Calculated properties

ScPdGa4 [No. 11], zinc replacing gallium (5-fold site), on 1 of 16 sublattice sites; r²SCAN+SOC (remark: doubtful: it includes the strain energy of another functional's geometry); substitution energy 0.09 eV
Nb6WAl [No. 200], cadmium replacing aluminum, on 1 of 4 sublattice sites; OFR2; substitution energy 1.47 eV